Computed values

According to r2SCAN, a neutral indium-on-gold antisite in AuAg8In3 in P3m1 (48-atom cell) has an average outward relaxation of the first-neighbor shell around the defect of 0.023 Å and a maximum host-atom displacement of 0.052 Å.
According to r2SCAN, a neutral vacant gallium site (site 5 of 8) in Ga8PAs4Sb3 in Cm (32-atom cell) has an average outward relaxation of the first-neighbor shell around the defect of -0.209 Å and a maximum host-atom displacement of 0.358 Å.
At the PBEsol level, a neutral vacant silver site (site 1 of 2) in LiAg2BiCl6 in R3 (30-atom cell) shows an average outward relaxation of the first-neighbor shell around the defect of 0.014 Å and a maximum host-atom displacement of 0.885 Å.
According to r2SCAN, a neutral P-on-N antisite in Ga4NP3 in P3m1 (32-atom cell) has an average outward relaxation of the first-neighbor shell around the defect of 0.236 Å and a maximum host-atom displacement of 0.289 Å.
According to r2SCAN, a neutral W vacancy (next to 5 Ge and 5 Si) in WGeSi in I4mm (36-atom cell) has an average outward relaxation of the first-neighbor shell around the defect of -0.042 Å and a maximum host-atom displacement of 0.084 Å.
According to r2SCAN, a neutral vacant arsenic site in B2AsP in P-4m2 (32-atom cell) has an average outward relaxation of the first-neighbor shell around the defect of 0.077 Å and a maximum host-atom displacement of 0.100 Å.
According to r2SCAN, a neutral Sb vacancy in Ga5PAs2Sb2 in I-4m2 (30-atom cell) has an average outward relaxation of the first-neighbor shell around the defect of -0.275 Å and a maximum host-atom displacement of 0.631 Å.
At the r2SCAN level, a neutral S-on-Se antisite in Ga2SSe2 in I41md (50-atom cell) shows an average outward relaxation of the first-neighbor shell around the defect of -0.043 Å and a maximum host-atom displacement of 0.082 Å.
At the r2SCAN level, a neutral Zn-on-Cd antisite in CdZn3Te4 in P-4m2 (32-atom cell) shows an average outward relaxation of the first-neighbor shell around the defect of -0.142 Å and a maximum host-atom displacement of 0.143 Å.
According to r2SCAN, a neutral Sc vacancy (site 2 of 5) in Y2Sc5InN8 in R3m (48-atom cell) has an average outward relaxation of the first-neighbor shell around the defect of 0.168 Å and a maximum host-atom displacement of 0.176 Å.
According to r2SCAN, a neutral vacant zirconium site in ZrNi6Al in P4/mmm (32-atom cell) has an average outward relaxation of the first-neighbor shell around the defect of -0.094 Å and a maximum host-atom displacement of 0.133 Å.
According to r2SCAN, a neutral tungsten-on-titanium antisite in HfWTi2O8 in C2/m (36-atom cell) has an average outward relaxation of the first-neighbor shell around the defect of 0.013 Å and a maximum host-atom displacement of 0.055 Å.
At the r2SCAN+D3(BJ) level, a neutral Bi vacancy (next to 1 Se and 5 Te) in Bi3Sb3Se2Te7 in P1 (30-atom cell) shows an average outward relaxation of the first-neighbor shell around the defect of 0.015 Å and a maximum host-atom displacement of 0.530 Å.
At the r2SCAN level, a neutral vacant platinum site in MgRh2Pt in P4/mmm (32-atom cell) shows an average outward relaxation of the first-neighbor shell around the defect of -0.025 Å and a maximum host-atom displacement of 0.075 Å.
According to r2SCAN, a neutral Al-on-Pt antisite (next to 8 Al and 2 Ir) in IrPt2CuAl8 in C222 (36-atom cell) has an average outward relaxation of the first-neighbor shell around the defect of 0.076 Å and a maximum host-atom displacement of 0.238 Å.
At the r2SCAN level, a neutral vacant indium site (site 4 of 4) in In4Al4P3As5 in Cm (32-atom cell) shows an average outward relaxation of the first-neighbor shell around the defect of -0.117 Å and a maximum host-atom displacement of 0.364 Å.